Calculated properties

Within HSE06 ΔSCF on r2SCAN geometries, a Zn atom (neighbours O at 1.93, 1.99 and 2.02 Å; H at 1.68 Å; nearest metal In at 3.09 Å; 1.68 Å from the defect) at an O vacancy holding one H (charge -1; as H on metal; the missing O was bonded to 2 In and 2 Zn; nearest metals Zn at 1.9 Å, In at 2.1 Å, Zn at 2.7 Å, In at 3.0 Å and Ga at 3.2 Å) in amorphous In-Ga-Zn oxide (In:Ga:Zn = 1:1:2) (remark: not checked against measurements; a learned potential made the glass; metals trap two of the electrons, and in HSE06 such forms are almost never as stable as charge +1; without the cell's charged background, about 0.2 eV higher per unit of positive charge) is found to have a Zn 2p core-level binding energy shift relative to the Zn average in the defect-free film of 0.56 eV.
Within HSE06 ΔSCF on r2SCAN geometries, a metal with a share of the trapped electrons at interstitial H (charge -1; with two electrons trapped on metals) in amorphous indium gallium zinc oxide with an atomic ratio of In:Ga:Zn = 1:1:4 (remark: not checked against measurements; a learned potential made the glass; without the cell's charged background, about 0.2 eV higher per unit of positive charge; most sites may ionize in a larger cell; most sites include a lasting rearrangement of the glass; most sites are probably less stable than at charge +1) is found to have a Zn 2p XPS binding-energy shift from the element's average in the defect-free film (mean over 15 Zn-occupied sites) of -0.11 eV, a lower end of the range of Zn 2p binding-energy shifts ΔEb at 15 Zn sites (zero at the Zn mean of the film without defects) of -0.74 eV and a Zn 2p core-level shift (CLS) from the mean Zn 2p BE of the defect-free film, maximum across the 15 sites that are Zn of 0.32 eV.
Within r2SCAN ΔSCF, a Zn atom (neighbours O at 2.08, 2.13, 2.15 and 2.15 Å; H at 1.58 Å; nearest metal Zn at 2.73 Å; 1.58 Å from the defect) at an O vacancy with one H 2.7 Å away (charge -1; as H on metal; the missing O was bonded to 1 In and 3 Zn; the metals nearest to the vacant site are In at 1.4 Å, Zn at 2.2 Å, Zn at 2.4 Å, Zn at 3.0 Å and In at 3.2 Å) in amorphous InGaZnO4 (remark: not checked against measurements; a learned potential made the glass; metals trap two of the electrons, and in HSE06 such forms are almost never as stable as charge +1; includes a lasting rearrangement of the glass; without the cell's charged background, about 0.2 eV higher per unit of positive charge) is found to have a Zn 2p core-level binding energy shift relative to the Zn average in the defect-free film of 0.14 eV.
Within HSE06 ΔSCF on r2SCAN geometries, a Zn atom (neighbours O at 1.92, 1.95 and 1.97 Å; H at 1.81 Å; nearest metal Zn at 3.06 Å; 1.81 Å from the defect) at interstitial H (charge -1; as H on metal; nearest metals Zn at 1.8 Å, In at 1.9 Å, Zn at 2.3 Å, Zn at 2.9 Å and In at 3.5 Å) in amorphous In-Zn oxide (In:Zn = 2:1) (remark: not checked against measurements; a learned potential made the glass; usually not the lowest form at this charge; without the cell's charged background, about 0.2 eV higher per unit of positive charge) is found to have a Zn 2p core-level binding energy shift relative to the Zn average in the defect-free film of 0.37 eV.
A Zn atom (neighbours O at 2.08, 2.08, 2.09, 2.09, 2.13 and 2.47 Å; nearest metal In at 2.99 Å) in amorphous In-Ga-Zn oxide (In:Ga:Zn = 3:2:1) (defect-free, quenched sample 5) was studied in r2SCAN ΔSCF (remark: not checked against measurements; a learned potential made the glass), where its Zn 2p core-level binding energy shift relative to the Zn average in the defect-free film equals -0.04 eV.
A Zn atom (with a share of the trapped electrons; neighbours O at 1.96, 1.99 and 2.04 Å; nearest metal Ga at 2.39 Å; 4.61 Å from the defect) at an O vacancy holding one H (charge -1; as H on metal; the missing O was bonded to 1 In, 1 Ga and 2 Zn; nearest metals Zn at 1.9 Å, Zn at 2.0 Å, Ga at 2.2 Å, In at 2.2 Å and Ga at 3.4 Å) in amorphous indium gallium zinc oxide with an atomic ratio of In:Ga:Zn = 1:4:1 was studied in HSE06 ΔSCF on r2SCAN geometries (remark: not checked against measurements; a learned potential made the glass; metals trap two of the electrons, and in HSE06 such forms are almost never as stable as charge +1; includes a lasting rearrangement of the glass; without the cell's charged background, about 0.2 eV higher per unit of positive charge), where its Zn 2p core-level binding energy shift relative to the Zn average in the defect-free film equals -0.11 eV.
A Zn atom (with a share of the trapped electrons; neighbours O at 2.00, 2.18 and 2.19 Å; nearest metal Ga at 2.52 Å; 1.5 Å from the defect) at an O vacancy (charge 0; the missing O was bonded to 2 Ga and 1 Zn; nearest metals Zn at 1.5 Å, Ga at 1.9 Å, Ga at 2.4 Å, Zn at 3.2 Å and Zn at 3.4 Å) in amorphous gallium-zinc oxide (1:2 Ga:Zn) was studied in HSE06 ΔSCF on r2SCAN geometries (remark: not checked against measurements; a learned potential made the glass), where its Zn 2p core-level binding energy shift relative to the Zn average in the defect-free film equals 0.49 eV.
Within LAK ΔSCF on r2SCAN geometries, a Zn atom (neighbours O at 1.97, 1.98, 1.98 and 2.01 Å; nearest metal Zn at 2.90 Å; 3.42 Å from the defect) at interstitial H (charge +1; as a hydroxyl; nearest metals Zn at 2.3 Å, In at 2.5 Å, In at 2.6 Å, In at 2.8 Å and In at 2.9 Å) in amorphous indium-zinc oxide (1:2 In:Zn) (remark: not checked against measurements; a learned potential made the glass; without the cell's charged background, about 0.2 eV higher per unit of positive charge) is found to have a Zn 2p core-level binding energy shift relative to the Zn average in the defect-free film of 0.11 eV.